Calculated properties

| Crystal | Method | C-H distance in the transition state (breaking bond) [Å] | Magnitude of the transition state's imaginary frequency (rigid slab) [cm-1] | Net Bader charge on the adsorbate in the transition state [e] | Zero-point correction to the forward barrier [eV] |
|---|---|---|---|---|---|
| CH$_{3}$NC(CH$_{2}$)NCH$_{3}$* dissociation to CH$_{3}$NC(CH$_{2}$)NCH$_{2}$* + H* at the (10-11) surface of ruthenium | rev-vdW-DF2 | 1.52 | 892 | -0.82 | -0.15 |